Computed values

compound	symmetry	functional	result
tetragonal CaMg2P2	No. 139	HSE06 hybrid DFT	density ρ 2.344 g/cc; mean nearest-neighbor separation 2.712 Å; lattice constant a 4.076 Å; cell length c 12.85 Å; ⟨dNN⟩ (Ca site, 20-fold coordination) 3.668 Å
CS14	R-3m	rVV10	reciprocal of the direction-averaged inverse hole effective mass 2.870 m₀; median energy of optical transitions 4.679 eV
tetragonal Cs2LiLuI6	No. 139	DD-r²SCANH	computed energy gap 5.36 eV
tetragonal Na2CuSbS4	No. 121	HSE12	computed energy gap 2.12 eV